Calculated properties

RPBE//rev-vdW-DF2 gives Mo(N(CH3)2)4 adsorbed on Mo(110) precovered with 3.4 N(CH3)2 per nm² (1.75 nm² cell) (remark: the same calculation in rev-vdW-DF2 missed its lab check on clean surfaces; an adsorbed state may be short-lived) a change in E$_{ads}$ with respect to the pristine surface (positive = less strongly bound) of 4.55 eV.
rev-vdW-DF2 gives RuCp2 adsorbed on Ru(0001) precovered with 1.9 (Cp) per nm² (1.59 nm² cell) (remark: this method missed its lab check on clean surfaces; it binds differently on the clean surface) a change in E$_{ads}$ with respect to the pristine surface (positive = less strongly bound) of 0.51 eV.